DFT results

Calculations on Ba4CoCuO6 (space group C2/m) with PET-OMat-S (machine-learned potential) yield a maximum phonon frequency at Γ (simulation cell) of 563.1 cm-1.

With r²SCAN, we obtain for tetragonal ZnAl2S4 (space group P-42m) a maximum phonon frequency at Γ (simulation cell) of 478.3 cm-1.